Formula & Symmetry & Case & Method & Result \\
\hline
cubic cesium gallium fluoride Cs₃GaF₆ & No. 225 & - & r2SCAN+rVV10 & calculated least direct gap 7.13 eV \\
Ba2PbTiO6 & Amm2 & - & r2SCANh & formation energy -2.65 eV per atom \\
rhombohedral Ti₆HCl₁₂ & No. 148 & double counting: following, kelvin: 600 & PBEsol+DMFT at 600 K, paramagnetic & paramagnet's gap by DMFT 0.0 eV; mass enhancement by DMFT 1.4; electronic heat capacity coefficient γ by DMFT, per formula unit 87.1 mJ/(mol K²); paramagnet's largest lasting local moment along one axis by DMFT 0.4 μB; largest instantaneous local moment along one axis by DMFT 1.51 μB \\
Eu2(BO3)Br & P-3m1 & - & DFT (PBE) & net magnetic moment 2.00 μB per atom \\